{"compound": "MoBS3", "space_group": "P-3m1, #164", "method": "r2SCAN meta-GGA", "high-frequency dielectric constant ε∞ (r2SCAN)": 9.10}
{"compound": "Li3OCl", "space_group": "Pm-3m", "method": "r2SCAN meta-GGA", "high-frequency dielectric constant ε∞ (r2SCAN)": 2.98}
{"compound": "beta-Li3TaO4", "space_group": "C2/c", "method": "r2SCAN meta-GGA", "high-frequency dielectric constant ε∞ (r2SCAN)": 3.57}
{"compound": "CdGe2I6", "space_group": "P-31m", "method": "r2SCAN meta-GGA", "high-frequency dielectric constant ε∞ (r2SCAN)": 6.22}